Relaxed structures from a DFT study of CH3 adsorbed on Ir(111) precovered with 2.5 Me-amd per nm²

They can include metastable forms and reference structures, such as a clean host or a free molecule. Learned potentials proposed many of the starting structures, and made any amorphous part.

A slab (C17H39Ir150N8), relaxed in rev-vdW-DF2 with the first 100 atoms held:
214
Lattice="13.643 0 0 -6.8215 11.8152 0 0 0 30" pbc="T T F"
Ir 1.364 0.788 6
Ir 4.093 0.788 6
Ir 6.821 0.788 6
Ir 9.55 0.788 6
Ir 12.279 0.788 6
Ir 0 3.151 6
Ir 2.729 3.151 6
Ir 5.457 3.151 6
Ir 8.186 3.151 6
Ir 10.914 3.151 6
Ir -1.364 5.514 6
Ir 1.364 5.514 6
Ir 4.093 5.514 6
Ir 6.822 5.514 6
Ir 9.55 5.514 6
Ir -2.729 7.877 6
Ir 0 7.877 6
Ir 2.729 7.877 6
Ir 5.457 7.877 6
Ir 8.186 7.877 6
Ir -4.093 10.24 6
Ir -1.364 10.24 6
Ir 1.364 10.24 6
Ir 4.093 10.24 6
Ir 6.822 10.24 6
Ir 0 0 8.228
Ir 2.729 0 8.228
Ir 5.457 0 8.228
Ir 8.186 0 8.228
Ir 10.914 0 8.228
Ir -1.364 2.363 8.228
Ir 1.364 2.363 8.228
Ir 4.093 2.363 8.228
Ir 6.822 2.363 8.228
Ir 9.55 2.363 8.228
Ir -2.729 4.726 8.228
Ir 0 4.726 8.228
Ir 2.729 4.726 8.228
Ir 5.457 4.726 8.228
Ir 8.186 4.726 8.228
Ir -4.093 7.089 8.228
Ir -1.364 7.089 8.228
Ir 1.364 7.089 8.228
Ir 4.093 7.089 8.228
Ir 6.821 7.089 8.228
Ir -5.457 9.452 8.228
Ir -2.729 9.452 8.228
Ir 0 9.452 8.228
Ir 2.729 9.452 8.228
Ir 5.457 9.452 8.228
Ir 0 1.575 10.456
Ir 2.729 1.575 10.456
Ir 5.457 1.575 10.456
Ir 8.186 1.575 10.456
Ir 10.914 1.575 10.456
Ir -1.364 3.938 10.456
Ir 1.364 3.938 10.456
Ir 4.093 3.938 10.456
Ir 6.822 3.938 10.456
Ir 9.55 3.938 10.456
Ir -2.729 6.301 10.456
Ir 0 6.301 10.456
Ir 2.729 6.301 10.456
Ir 5.457 6.301 10.456
Ir 8.186 6.301 10.456
Ir -4.093 8.665 10.456
Ir -1.364 8.665 10.456
Ir 1.364 8.665 10.456
Ir 4.093 8.665 10.456
Ir 6.821 8.665 10.456
Ir -5.457 11.027 10.456
Ir -2.729 11.027 10.456
Ir 0 11.027 10.456
Ir 2.729 11.027 10.456
Ir 5.457 11.027 10.456
Ir 1.364 0.788 12.684
Ir 4.093 0.788 12.684
Ir 6.821 0.788 12.684
Ir 9.55 0.788 12.684
Ir 12.279 0.788 12.684
Ir 0 3.151 12.684
Ir 2.729 3.151 12.684
Ir 5.457 3.151 12.684
Ir 8.186 3.151 12.684
Ir 10.914 3.151 12.684
Ir -1.364 5.514 12.684
Ir 1.364 5.514 12.684
Ir 4.093 5.514 12.684
Ir 6.822 5.514 12.684
Ir 9.55 5.514 12.684
Ir -2.729 7.877 12.684
Ir 0 7.877 12.684
Ir 2.729 7.877 12.684
Ir 5.457 7.877 12.684
Ir 8.186 7.877 12.684
Ir -4.093 10.24 12.684
Ir -1.364 10.24 12.684
Ir 1.364 10.24 12.684
Ir 4.093 10.24 12.684
Ir 6.822 10.24 12.684
Ir -0.005 0.018 14.912
Ir -1.364 2.36 14.908
Ir 1.345 2.353 14.911
Ir 4.092 2.365 14.876
Ir 6.822 2.372 14.894
Ir 9.547 2.363 14.883
Ir -2.717 4.715 14.922
Ir -0.011 4.716 14.912
Ir 2.729 4.75 14.918
Ir 5.47 4.72 14.895
Ir 8.183 4.719 14.898
Ir -4.088 7.105 14.915
Ir -1.359 7.088 14.88
Ir 4.092 7.089 14.916
Ir 6.828 7.087 14.875
Ir -5.44 9.446 14.908
Ir 0.015 9.445 14.909
Ir 5.443 9.444 14.914
Ir -2.727 9.456 14.905
Ir -4.078 11.806 14.913
Ir -1.379 11.807 14.911
Ir 1.377 11.805 14.912
Ir 4.079 11.8 14.911
Ir 1.391 7.1 14.954
Ir 2.745 9.442 14.966
Ir 10.884 1.572 17.05
Ir 5.512 6.281 17.041
Ir -1.361 8.639 17.047
Ir -5.49 11.029 17.046
Ir -0.035 11.053 17.044
Ir 2.74 1.595 17.055
Ir 5.45 1.596 17.056
Ir 8.181 1.595 17.062
Ir 1.391 3.941 17.053
Ir 4.105 3.918 17.056
Ir 9.541 3.928 17.065
Ir -2.719 6.308 17.061
Ir -0.019 6.294 17.059
Ir 8.186 6.287 17.058
Ir 6.836 8.653 17.051
Ir 5.466 11.032 17.061
Ir 0.004 1.583 17.198
Ir -1.367 3.938 17.201
Ir 2.744 6.291 17.187
Ir 4.142 8.63 17.195
Ir -4.099 8.672 17.204
Ir 1.315 8.706 17.191
Ir -2.746 11.036 17.198
Ir 2.698 11.044 17.195
Ir 6.827 3.936 17.259
N 2.979 6.354 19.233
N 4.239 8.327 19.235
N 1.236 8.98 19.24
N 2.5 10.953 19.245
N -0.082 1.742 19.253
N -1.276 3.756 19.256
N -3.993 8.837 19.258
N -2.822 10.868 19.251
H 1.321 0.198 19.412
H 4.635 1.036 19.429
C 6.812 3.963 19.377
H -2.002 5.705 19.443
H 0.372 7.091 19.45
H 8.316 7.237 19.436
H 10.733 0.659 19.48
H 1.539 4.861 19.487
H 5.073 10.224 19.468
H 6.686 4.997 19.736
H 5.982 3.345 19.752
H 7.766 3.562 19.755
C -0.757 2.702 19.896
C 3.777 7.233 19.852
C -3.331 9.81 19.896
C 1.724 10.057 19.868
C 4.604 0.124 20.043
C 9.875 0.241 20.029
C 2.428 5.247 20.012
C 0.428 8.037 20.009
C 5.049 9.265 20.006
C 0.601 0.725 20.055
H 3.146 4.409 20.092
C -1.938 4.789 20.051
C 9.032 7.786 20.064
H -0.612 8.398 20.134
H 6.099 8.921 20.092
H 9.143 1.061 20.158
H 10.67 4.5 20.314
H -1.174 11.702 20.323
H -3.868 7.054 20.43
H 6.719 11.783 20.451
H 1.161 1.174 20.893
H 8.481 8.201 20.927
H 4.02 0.349 20.951
H -1.376 5.027 20.97
H 2.119 5.567 21.022
H 0.867 7.824 20.998
H 4.636 9.441 21.015
H 3.409 11.721 21.019
C 4.203 6.955 21.279
C 1.366 10.294 21.322
C -0.962 2.585 21.392
C -3.142 9.7 21.395
H 4.258 5.876 21.46
H 5.196 7.374 21.476
H 1.288 11.367 21.53
H 0.404 9.835 21.571
H 12.736 1.542 21.718
H 11.697 2.975 21.678
H -3.061 8.65 21.7
H -2.232 10.216 21.717
H -3.99 10.142 21.945
H -0.2 3.153 21.954
H 3.502 7.386 22.015
H 2.124 9.874 22.005

A slab (C17H39Ir150N8), relaxed in rev-vdW-DF2 with the first 100 atoms held:
214
Lattice="13.643 0 0 -6.8215 11.8152 0 0 0 30" pbc="T T F"
Ir 1.364 0.788 6
Ir 4.093 0.788 6
Ir 6.821 0.788 6
Ir 9.55 0.788 6
Ir 12.279 0.788 6
Ir 0 3.151 6
Ir 2.729 3.151 6
Ir 5.457 3.151 6
Ir 8.186 3.151 6
Ir 10.914 3.151 6
Ir -1.364 5.514 6
Ir 1.364 5.514 6
Ir 4.093 5.514 6
Ir 6.822 5.514 6
Ir 9.55 5.514 6
Ir -2.729 7.877 6
Ir 0 7.877 6
Ir 2.729 7.877 6
Ir 5.457 7.877 6
Ir 8.186 7.877 6
Ir -4.093 10.24 6
Ir -1.364 10.24 6
Ir 1.364 10.24 6
Ir 4.093 10.24 6
Ir 6.822 10.24 6
Ir 0 0 8.228
Ir 2.729 0 8.228
Ir 5.457 0 8.228
Ir 8.186 0 8.228
Ir 10.914 0 8.228
Ir -1.364 2.363 8.228
Ir 1.364 2.363 8.228
Ir 4.093 2.363 8.228
Ir 6.822 2.363 8.228
Ir 9.55 2.363 8.228
Ir -2.729 4.726 8.228
Ir 0 4.726 8.228
Ir 2.729 4.726 8.228
Ir 5.457 4.726 8.228
Ir 8.186 4.726 8.228
Ir -4.093 7.089 8.228
Ir -1.364 7.089 8.228
Ir 1.364 7.089 8.228
Ir 4.093 7.089 8.228
Ir 6.821 7.089 8.228
Ir -5.457 9.452 8.228
Ir -2.729 9.452 8.228
Ir 0 9.452 8.228
Ir 2.729 9.452 8.228
Ir 5.457 9.452 8.228
Ir 0 1.575 10.456
Ir 2.729 1.575 10.456
Ir 5.457 1.575 10.456
Ir 8.186 1.575 10.456
Ir 10.914 1.575 10.456
Ir -1.364 3.938 10.456
Ir 1.364 3.938 10.456
Ir 4.093 3.938 10.456
Ir 6.822 3.938 10.456
Ir 9.55 3.938 10.456
Ir -2.729 6.301 10.456
Ir 0 6.301 10.456
Ir 2.729 6.301 10.456
Ir 5.457 6.301 10.456
Ir 8.186 6.301 10.456
Ir -4.093 8.665 10.456
Ir -1.364 8.665 10.456
Ir 1.364 8.665 10.456
Ir 4.093 8.665 10.456
Ir 6.821 8.665 10.456
Ir -5.457 11.027 10.456
Ir -2.729 11.027 10.456
Ir 0 11.027 10.456
Ir 2.729 11.027 10.456
Ir 5.457 11.027 10.456
Ir 1.364 0.788 12.684
Ir 4.093 0.788 12.684
Ir 6.821 0.788 12.684
Ir 9.55 0.788 12.684
Ir 12.279 0.788 12.684
Ir 0 3.151 12.684
Ir 2.729 3.151 12.684
Ir 5.457 3.151 12.684
Ir 8.186 3.151 12.684
Ir 10.914 3.151 12.684
Ir -1.364 5.514 12.684
Ir 1.364 5.514 12.684
Ir 4.093 5.514 12.684
Ir 6.822 5.514 12.684
Ir 9.55 5.514 12.684
Ir -2.729 7.877 12.684
Ir 0 7.877 12.684
Ir 2.729 7.877 12.684
Ir 5.457 7.877 12.684
Ir 8.186 7.877 12.684
Ir -4.093 10.24 12.684
Ir -1.364 10.24 12.684
Ir 1.364 10.24 12.684
Ir 4.093 10.24 12.684
Ir 6.822 10.24 12.684
Ir 0.001 0.021 14.911
Ir -1.359 2.361 14.911
Ir 4.093 2.365 14.88
Ir 6.82 2.372 14.895
Ir 9.546 2.364 14.876
Ir -2.717 4.717 14.921
Ir 2.716 4.718 14.913
Ir 5.468 4.723 14.894
Ir 8.178 4.723 14.893
Ir -4.086 7.105 14.919
Ir -1.35 7.074 14.914
Ir 1.354 7.073 14.906
Ir 4.094 7.108 14.911
Ir 6.827 7.09 14.88
Ir -5.439 9.445 14.91
Ir 2.731 9.45 14.907
Ir 5.444 9.446 14.909
Ir -2.728 9.451 14.907
Ir 0.002 9.451 14.882
Ir -4.076 11.809 14.912
Ir -1.375 11.806 14.923
Ir 1.373 11.805 14.92
Ir 4.079 11.801 14.905
Ir 1.344 2.377 14.954
Ir -0.015 4.715 14.966
Ir 10.867 1.557 17.042
Ir 2.771 6.324 17.046
Ir -5.477 11.032 17.045
Ir 2.75 1.576 17.055
Ir 5.456 1.591 17.061
Ir 8.176 1.585 17.056
Ir 4.118 3.934 17.054
Ir 9.523 3.927 17.054
Ir -2.74 6.303 17.06
Ir 5.477 6.301 17.053
Ir 8.179 6.294 17.059
Ir -1.34 8.662 17.052
Ir 1.337 8.661 17.055
Ir 6.823 8.662 17.057
Ir -0.001 11.012 17.068
Ir 5.477 11.036 17.052
Ir -0.008 1.571 17.19
Ir -1.419 3.904 17.193
Ir 1.421 3.981 17.195
Ir 0.016 6.311 17.195
Ir -4.103 8.67 17.206
Ir 4.107 8.676 17.2
Ir -2.732 11.03 17.207
Ir 2.723 11.025 17.199
Ir 6.819 3.941 17.257
N -0.239 1.632 19.236
N -1.505 3.601 19.237
N 1.497 4.258 19.241
N 0.228 6.227 19.247
N -4.006 8.837 19.261
N 3.989 8.822 19.25
N -2.82 10.859 19.259
N 2.836 10.86 19.252
H 4.751 0.989 19.434
C 6.813 3.945 19.375
H 5.376 7.269 19.434
H 8.27 7.262 19.423
H 1.194 0.131 19.48
H 9.028 1.028 19.453
H 2.378 2.376 19.452
H -2.366 5.487 19.463
H -1.193 7.741 19.475
H 5.891 4.423 19.742
H 7.684 4.506 19.749
H 6.859 2.911 19.75
C -1.035 2.513 19.856
C 1.003 5.331 19.87
C -3.342 9.806 19.901
C 3.321 9.788 19.89
C 9.042 0.103 20.048
C 0.314 0.525 20.012
C 2.309 3.32 20.013
C -2.327 4.531 20.005
C -0.337 7.326 20.029
C 4.601 7.756 20.043
C 4.631 0.092 20.06
H 10.273 4.171 20.098
C 8.968 7.815 20.068
H 6.413 11.504 20.102
H 3.343 3.69 20.153
H 0.39 8.152 20.161
H 3.866 6.976 20.317
H 1.169 11.678 20.3
H -1.18 11.611 20.399
H -3.96 7.081 20.483
H 4.019 0.366 20.937
H 8.386 8.262 20.893
H 9.603 0.302 20.976
H 0.637 0.845 21.018
H 1.862 3.1 20.998
H -1.912 4.72 21.011
H -0.697 6.989 21.016
H 5.083 8.146 20.955
C 12.197 2.248 21.29
C 1.361 5.554 21.326
C -3.16 9.707 21.402
C 3.083 9.658 21.381
H 12.181 1.172 21.495
H 11.191 2.638 21.482
H 2.365 5.173 21.542
H 1.348 6.621 21.574
H 3.077 8.607 21.687
H -3.194 8.665 21.736
H -2.193 10.127 21.703
H 2.116 10.095 21.656
H -3.947 10.259 21.943
H -0.76 2.719 22.015
H 0.656 5.044 22.005
H 3.861 10.174 21.969

A slab (C17H39Ir150N8), relaxed in rev-vdW-DF2 with the first 100 atoms held:
214
Lattice="13.643 0 0 -6.8215 11.8152 0 0 0 30" pbc="T T F"
Ir 1.364 0.788 6
Ir 4.093 0.788 6
Ir 6.821 0.788 6
Ir 9.55 0.788 6
Ir 12.279 0.788 6
Ir 0 3.151 6
Ir 2.729 3.151 6
Ir 5.457 3.151 6
Ir 8.186 3.151 6
Ir 10.914 3.151 6
Ir -1.364 5.514 6
Ir 1.364 5.514 6
Ir 4.093 5.514 6
Ir 6.822 5.514 6
Ir 9.55 5.514 6
Ir -2.729 7.877 6
Ir 0 7.877 6
Ir 2.729 7.877 6
Ir 5.457 7.877 6
Ir 8.186 7.877 6
Ir -4.093 10.24 6
Ir -1.364 10.24 6
Ir 1.364 10.24 6
Ir 4.093 10.24 6
Ir 6.822 10.24 6
Ir 0 0 8.228
Ir 2.729 0 8.228
Ir 5.457 0 8.228
Ir 8.186 0 8.228
Ir 10.914 0 8.228
Ir -1.364 2.363 8.228
Ir 1.364 2.363 8.228
Ir 4.093 2.363 8.228
Ir 6.822 2.363 8.228
Ir 9.55 2.363 8.228
Ir -2.729 4.726 8.228
Ir 0 4.726 8.228
Ir 2.729 4.726 8.228
Ir 5.457 4.726 8.228
Ir 8.186 4.726 8.228
Ir -4.093 7.089 8.228
Ir -1.364 7.089 8.228
Ir 1.364 7.089 8.228
Ir 4.093 7.089 8.228
Ir 6.821 7.089 8.228
Ir -5.457 9.452 8.228
Ir -2.729 9.452 8.228
Ir 0 9.452 8.228
Ir 2.729 9.452 8.228
Ir 5.457 9.452 8.228
Ir 0 1.575 10.456
Ir 2.729 1.575 10.456
Ir 5.457 1.575 10.456
Ir 8.186 1.575 10.456
Ir 10.914 1.575 10.456
Ir -1.364 3.938 10.456
Ir 1.364 3.938 10.456
Ir 4.093 3.938 10.456
Ir 6.822 3.938 10.456
Ir 9.55 3.938 10.456
Ir -2.729 6.301 10.456
Ir 0 6.301 10.456
Ir 2.729 6.301 10.456
Ir 5.457 6.301 10.456
Ir 8.186 6.301 10.456
Ir -4.093 8.665 10.456
Ir -1.364 8.665 10.456
Ir 1.364 8.665 10.456
Ir 4.093 8.665 10.456
Ir 6.821 8.665 10.456
Ir -5.457 11.027 10.456
Ir -2.729 11.027 10.456
Ir 0 11.027 10.456
Ir 2.729 11.027 10.456
Ir 5.457 11.027 10.456
Ir 1.364 0.788 12.684
Ir 4.093 0.788 12.684
Ir 6.821 0.788 12.684
Ir 9.55 0.788 12.684
Ir 12.279 0.788 12.684
Ir 0 3.151 12.684
Ir 2.729 3.151 12.684
Ir 5.457 3.151 12.684
Ir 8.186 3.151 12.684
Ir 10.914 3.151 12.684
Ir -1.364 5.514 12.684
Ir 1.364 5.514 12.684
Ir 4.093 5.514 12.684
Ir 6.822 5.514 12.684
Ir 9.55 5.514 12.684
Ir -2.729 7.877 12.684
Ir 0 7.877 12.684
Ir 2.729 7.877 12.684
Ir 5.457 7.877 12.684
Ir 8.186 7.877 12.684
Ir -4.093 10.24 12.684
Ir -1.364 10.24 12.684
Ir 1.364 10.24 12.684
Ir 4.093 10.24 12.684
Ir 6.822 10.24 12.684
Ir 5.459 0.021 14.904
Ir 8.193 0.004 14.882
Ir 1.364 2.358 14.877
Ir 4.098 2.362 14.905
Ir 6.811 2.358 14.914
Ir 9.551 2.378 14.897
Ir 12.279 2.358 14.879
Ir 0.001 4.747 14.92
Ir 2.739 4.712 14.914
Ir 5.448 4.713 14.911
Ir 8.195 4.724 14.897
Ir 10.903 4.721 14.901
Ir -4.092 7.11 14.911
Ir -1.349 7.08 14.92
Ir 1.36 7.084 14.906
Ir 4.097 7.084 14.875
Ir 6.825 7.103 14.916
Ir -2.743 9.443 14.904
Ir 0.015 9.442 14.908
Ir 2.716 9.441 14.913
Ir 5.459 9.454 14.916
Ir -4.105 11.804 14.904
Ir 4.114 11.802 14.919
Ir 8.17 9.442 14.966
Ir 6.824 11.787 14.957
Ir 2.707 1.585 17.045
Ir 2.751 6.292 17.047
Ir -1.376 8.689 17.05
Ir -2.686 11.051 17.042
Ir -0.005 1.609 17.064
Ir 8.202 1.568 17.058
Ir 10.91 1.59 17.058
Ir -1.367 3.916 17.06
Ir 1.356 3.92 17.067
Ir 6.855 3.964 17.054
Ir -2.742 6.29 17.051
Ir 5.442 6.296 17.057
Ir 8.194 6.285 17.058
Ir 4.057 8.627 17.051
Ir 0.012 11.032 17.054
Ir 2.717 11.041 17.057
Ir 5.474 1.589 17.194
Ir 4.1 3.934 17.192
Ir -0.012 6.298 17.191
Ir 6.767 8.644 17.197
Ir -4.072 8.68 17.187
Ir 1.347 8.66 17.2
Ir 5.441 11.026 17.192
Ir -5.401 11.053 17.19
Ir 9.548 3.937 17.257
N 5.383 1.752 19.248
N 4.187 3.767 19.247
N 0.081 6.444 19.245
N 1.274 8.457 19.25
N 6.495 8.727 19.24
N -4.015 8.907 19.235
N 5.44 10.819 19.247
N -5.073 10.996 19.237
H 6.783 0.211 19.405
H 11.725 1.014 19.45
C 9.491 3.859 19.375
H -1.367 4.95 19.429
H 3.416 5.702 19.422
H 7.662 7.003 19.442
H 0.594 0.91 19.456
H -3.355 6.939 19.463
H 1.988 10.406 19.451
H 8.641 3.239 19.698
H 10.422 3.417 19.761
H 9.37 4.872 19.788
C 4.719 2.721 19.89
C 0.773 7.392 19.886
C 5.85 9.711 19.877
C -4.374 10.037 19.856
C 11.668 0.084 20.035
C 1.384 0.373 19.999
C 6.054 0.727 20.046
C 3.526 4.798 20.041
C -0.57 5.401 20.037
C 6.897 7.553 20.01
C -3.3 7.894 20.007
C 1.94 9.482 20.046
H 2.237 1.073 20.093
H -2.225 8.144 20.11
H 6.047 6.857 20.157
H 3.776 11.718 20.245
H 2.51 4.483 20.347
H 0.132 4.587 20.3
H 2.98 9.191 20.285
H -1.477 11.776 20.413
H 6.603 1.162 20.898
H 4.11 5.069 20.938
H 1.001 0.122 21.003
H 12.203 0.251 20.984
H -1.029 5.804 20.954
H -3.743 7.745 21.006
H 7.324 7.821 20.991
H 1.397 9.704 20.98
C -3.935 10.238 21.293
C 4.549 2.629 21.392
C 1.022 7.249 21.374
C 5.558 9.541 21.355
H -2.935 9.813 21.446
H 2.012 7.639 21.636
H 5.269 8.504 21.57
H -3.89 11.3 21.553
H 4.62 1.593 21.738
H 3.57 3.018 21.696
H 0.984 6.198 21.68
H 4.743 10.192 21.683
H 5.321 3.214 21.921
H 0.277 7.801 21.971
H -4.615 9.743 22.006
H 6.443 9.77 21.973

A slab (C17H39Ir150N8), relaxed in rev-vdW-DF2 with the first 100 atoms held:
214
Lattice="13.643 0 0 -6.8215 11.8152 0 0 0 30" pbc="T T F"
Ir 1.364 0.788 6
Ir 4.093 0.788 6
Ir 6.821 0.788 6
Ir 9.55 0.788 6
Ir 12.279 0.788 6
Ir 0 3.151 6
Ir 2.729 3.151 6
Ir 5.457 3.151 6
Ir 8.186 3.151 6
Ir 10.914 3.151 6
Ir -1.364 5.514 6
Ir 1.364 5.514 6
Ir 4.093 5.514 6
Ir 6.822 5.514 6
Ir 9.55 5.514 6
Ir -2.729 7.877 6
Ir 0 7.877 6
Ir 2.729 7.877 6
Ir 5.457 7.877 6
Ir 8.186 7.877 6
Ir -4.093 10.24 6
Ir -1.364 10.24 6
Ir 1.364 10.24 6
Ir 4.093 10.24 6
Ir 6.822 10.24 6
Ir 0 0 8.228
Ir 2.729 0 8.228
Ir 5.457 0 8.228
Ir 8.186 0 8.228
Ir 10.914 0 8.228
Ir -1.364 2.363 8.228
Ir 1.364 2.363 8.228
Ir 4.093 2.363 8.228
Ir 6.822 2.363 8.228
Ir 9.55 2.363 8.228
Ir -2.729 4.726 8.228
Ir 0 4.726 8.228
Ir 2.729 4.726 8.228
Ir 5.457 4.726 8.228
Ir 8.186 4.726 8.228
Ir -4.093 7.089 8.228
Ir -1.364 7.089 8.228
Ir 1.364 7.089 8.228
Ir 4.093 7.089 8.228
Ir 6.821 7.089 8.228
Ir -5.457 9.452 8.228
Ir -2.729 9.452 8.228
Ir 0 9.452 8.228
Ir 2.729 9.452 8.228
Ir 5.457 9.452 8.228
Ir 0 1.575 10.456
Ir 2.729 1.575 10.456
Ir 5.457 1.575 10.456
Ir 8.186 1.575 10.456
Ir 10.914 1.575 10.456
Ir -1.364 3.938 10.456
Ir 1.364 3.938 10.456
Ir 4.093 3.938 10.456
Ir 6.822 3.938 10.456
Ir 9.55 3.938 10.456
Ir -2.729 6.301 10.456
Ir 0 6.301 10.456
Ir 2.729 6.301 10.456
Ir 5.457 6.301 10.456
Ir 8.186 6.301 10.456
Ir -4.093 8.665 10.456
Ir -1.364 8.665 10.456
Ir 1.364 8.665 10.456
Ir 4.093 8.665 10.456
Ir 6.821 8.665 10.456
Ir -5.457 11.027 10.456
Ir -2.729 11.027 10.456
Ir 0 11.027 10.456
Ir 2.729 11.027 10.456
Ir 5.457 11.027 10.456
Ir 1.364 0.788 12.684
Ir 4.093 0.788 12.684
Ir 6.821 0.788 12.684
Ir 9.55 0.788 12.684
Ir 12.279 0.788 12.684
Ir 0 3.151 12.684
Ir 2.729 3.151 12.684
Ir 5.457 3.151 12.684
Ir 8.186 3.151 12.684
Ir 10.914 3.151 12.684
Ir -1.364 5.514 12.684
Ir 1.364 5.514 12.684
Ir 4.093 5.514 12.684
Ir 6.822 5.514 12.684
Ir 9.55 5.514 12.684
Ir -2.729 7.877 12.684
Ir 0 7.877 12.684
Ir 2.729 7.877 12.684
Ir 5.457 7.877 12.684
Ir 8.186 7.877 12.684
Ir -4.093 10.24 12.684
Ir -1.364 10.24 12.684
Ir 1.364 10.24 12.684
Ir 4.093 10.24 12.684
Ir 6.822 10.24 12.684
Ir 2.725 0 14.912
Ir 5.46 0.002 14.878
Ir 10.897 0.005 14.94
Ir 1.38 2.355 14.913
Ir 4.082 2.352 14.919
Ir 6.827 2.381 14.921
Ir 9.561 2.351 14.901
Ir 12.272 2.355 14.894
Ir -2.726 4.721 14.876
Ir -0.001 4.742 14.915
Ir 2.733 4.728 14.88
Ir 5.478 4.711 14.916
Ir 8.187 4.723 14.913
Ir -1.365 7.091 14.909
Ir 1.351 7.078 14.912
Ir 4.093 7.109 14.915
Ir 6.841 7.078 14.912
Ir 9.539 7.081 14.912
Ir -2.714 9.442 14.913
Ir -0.012 9.441 14.909
Ir 5.439 9.446 14.915
Ir -5.454 9.471 14.908
Ir 2.729 9.452 14.912
Ir -6.813 11.807 14.909
Ir 1.384 11.804 14.91
Ir -0.015 1.601 17.042
Ir 1.362 8.653 17.041
Ir 6.832 8.66 17.049
Ir 5.464 1.552 17.066
Ir 8.186 1.574 17.058
Ir -1.374 3.947 17.061
Ir 1.374 3.944 17.057
Ir 9.587 3.924 17.053
Ir 4.084 3.951 17.063
Ir -2.745 6.27 17.052
Ir 2.731 6.283 17.067
Ir 5.432 6.298 17.052
Ir -4.094 8.671 17.054
Ir -2.702 11.028 17.056
Ir -0.015 11.042 17.056
Ir 5.476 11.04 17.051
Ir 2.713 1.576 17.21
Ir 10.931 1.602 17.225
Ir 6.822 3.941 17.202
Ir -0.004 6.311 17.202
Ir 8.182 6.298 17.19
Ir -1.363 8.669 17.192
Ir 4.104 8.663 17.186
Ir -5.467 11.039 17.19
Ir 2.725 11.013 17.196
N 8.181 6.102 19.241
N 3.987 8.788 19.241
N 2.645 10.704 19.238
N -5.482 11.227 19.244
N 2.531 1.43 19.27
C 11.165 1.695 19.337
N 7.024 4.066 19.26
N -0.129 6.482 19.255
N -1.282 8.521 19.252
H 5.855 2.342 19.428
H 3.68 3.169 19.431
H 1.203 4.891 19.438
H -4.586 7.99 19.408
H 7.198 9.379 19.4
H -1.936 10.502 19.42
H 8.561 0.748 19.472
H 5.523 7.389 19.468
H 12.108 2.199 19.598
H 11.18 0.671 19.739
H 10.33 2.264 19.777
C 1.837 0.472 19.895
C 7.712 5.027 19.887
C -0.785 7.456 19.894
C 3.171 9.645 19.865
C 0.442 5.397 20.048
C 8.951 7.074 20.009
C 4.652 7.755 20.032
C -1.871 9.599 20.047
C 7.339 10.289 20.003
H 0.744 11.216 20.048
C 1.781 11.601 20
C 3.073 2.522 20.079
C 6.485 2.975 20.069
H -3.669 6.702 20.212
H 3.991 6.883 20.206
H 6.331 10.701 20.203
H -0.322 4.643 20.318
H -2.9 9.358 20.376
H 7.284 2.33 20.477
H 2.275 3.151 20.512
H 3.717 2.144 20.891
H 5.865 3.352 20.901
H -1.256 9.844 20.93
H 0.934 5.768 20.964
H 8.46 7.34 20.961
H 5.01 8.147 21
H 7.811 9.999 20.957
H 2.162 11.783 21.018
C 2.793 9.387 21.31
C 1.561 0.579 21.38
C 7.996 4.906 21.369
C -0.986 7.333 21.391
H 1.75 9.676 21.485
H 0.488 0.429 21.572
H 9.037 5.186 21.579
H 2.893 8.325 21.555
H 7.846 3.888 21.735
H -1.14 6.284 21.673
H -1.86 7.901 21.724
H 1.841 1.55 21.788
H -4.715 11.619 21.942
H 7.348 5.577 21.956
H -0.11 7.702 21.951
H 3.421 9.96 22.012
